Simulation summary

Crystal & Symmetry & System & Theory & Remark & Result \\
\hline
orthorhombic RhGaS & #31 & +2% uniaxial strain parallel to [010] & HSE06 & without LO-TO splitting & top zone-centre optical mode 415 cm-1 \\
monoclinic TaSi$_4$C$_3$Ge$_2$ & #8 & - & r2SCAN+rVV10 & - & density of states N(E) averaged over approximately E$_F$ ± 0.2 eV 0.307 states/eV per atom \\